crystal  space group  theory  conduction-band effective mass [mₑ]
In4Hf2SnO12  P1  r²SCAN  0.29
BiAs3S6  P21/m  r2SCAN+rVV10+SOC  0.29